La2Hf3NTe2 (space group I4/mmm); r2SCAN meta-GGA; volume: 24.9 Å³/atom
SrTh2SnBiSb (space group No. 156); r²SCAN+rVV10; E_f: -0.95 eV per atom
KMoReO7 (space group No. 36); r²SCAN+U+rVV10; D_calc: 4.91 g/cc; formation energy with respect to competing phases: 30 meV atom⁻¹
YHfN (space group No. 166); r2SCAN meta-GGA; total magnetic moment per atom: 0.00 μB per atom
CrVO4-type GaPO4 (space group Cmcm); r2SCAN meta-GGA; total magnetic moment per atom: 0.00 μB per atom
MgSn3O7 (space group No. 9); the study of doping limits (r²SCAN, against HSE06's band edges); p-type Fermi-level pinning energy above the valence-band maximum: 1.53 eV; CBM energy minus n-type Fermi-level pinning energy: -0.67 eV
β-PbO (space group Pbcm); r2SCAN meta-GGA; B0: 20 GPa [expt.: bulk modulus = 22.7 GPa (massicot, single crystal, isothermal, single-crystal XRD compression)]
TaCoNi2 (space group No. 59); r2SCAN meta-GGA; volume: 12.1 Å³/atom